Ir8 Y3 Zr1 (Cm, monoclinic), neutral Ir vacancy (site 2 of 4), 36-atom host supercell by r2SCAN+SOC (remark: doubtful: the average over energy may be far from the value at the Fermi level itself, and can even change the other way) => electronic DOS in a window of about ±0.4 eV centered on the Fermi energy 0.722 states/eV per atom
Co1 Ni5 (P2/m, monoclinic), (001) facet, slab thickness = 18.0 Å by vdW-DF-cx (remark: doubtful: it includes the strain energy of another functional's geometry) => surface energy σ 2.6 J m-2
Al4 As4 Ga1 Sb1 (I-4m2, tetragonal) by hybrid DFT (HSE06) => theoretical electronic band gap 1.6 eV
ferruccite (sodium tetrafluoroborate) (Cmcm, orthorhombic), (100) facet, slab thickness = 10.2 Å by DFT (r2SCAN) => surface energy σ 0.2 J m-2
C1 I2 Y2 (R-3m, rhombohedral) by TPSSh => theoretical electronic band gap 1.0 eV
ordered Zr0.8Ti0.2N (I4/m, tetragonal), (110) facet, slab thickness = 15.1 Å by r2SCAN+SOC (remark: doubtful: it includes the strain energy of another functional's geometry) => surface energy σ 2.3 J m-2
FeCo2Pd3 (Cm) by DFT (PBEsol) => electronic DOS in a window of about ±0.4 eV centered on the Fermi energy 1.105 states/eV per atom, electron spin polarization in an energy window around EF -59.25 %, maximum local spin moment 2.802 Bohr magnetons
NbFeNiGa (I-4m2), (100) surface, 5.8 Å film by PET-OMat-S (machine-learned potential) => surface energy σ 2.1 J m-2
Al1 Pd5 Zn4 (P4/mmm, tetragonal), (101) facet, slab thickness = 9.0 Å by DFT (r2SCAN) => electronic DOS in a window of about ±0.2 eV centered on the Fermi energy 0.405 states/eV per atom
Ag4 Zr1 (C2/m, monoclinic) by DFT (PBEsol) (remark: doubtful: it relaxed to a cell whose proportions differ from the given one's by over 8%) => bulk modulus K 121 GPa
Au1 Cu1 Ge2 La1 (I-4m2, tetragonal), (100) facet, slab thickness = 6.4 Å by TM => work function φ 3.9 eV
Au1 Bi1 Mg2 Pd4 (R-3m, rhombohedral), (11-20) facet, slab thickness = 11.3 Å by AM05 (remark: doubtful: it includes the strain energy of another functional's geometry) => surface energy σ 1.1 J m-2
picotpaulite (Fe2TlS3), neutral S vacancy (4-fold site), 24-atom host supercell by PBEsol+DMFT => maximum long-time d-shell magnetic moment in the paramagnetic phase 2.280 Bohr magnetons, highest instantaneous on-site magnetic moment of the d electrons 2.671 Bohr magnetons
Al2 Cu5 (R-3m, rhombohedral), (10-11) facet, slab thickness = 11.5 Å by DFT (PBEsol) (remark: doubtful: the cells may differ in a second way, such as a distortion that only some of them made, so their differences needn't come from the stated change) => surface energy σ 1.3 J m-2
Bi1 Br6 Rh1 (C2, monoclinic), two-dimensional (2D) nanosheet, number of layers: 3 by rVV10 (remark: doubtful) => harmonic average of the effective mass of holes over crystal directions 2.387 m_0
Cd3 S1 Se1 Te1 (P63mc, hexagonal), (10-10) facet, slab thickness = 3.8 Å by hybrid DFT (HSE06) => theoretical electronic band gap 2.3 eV